* Ga3Al2P4Sb (space group R3m): DFT-r2SCAN volume 22 Å³/atom
* Nb3IrPt2 (space group P4/mmm, No. 123): DFT-PBEsol volume 16 Å³/atom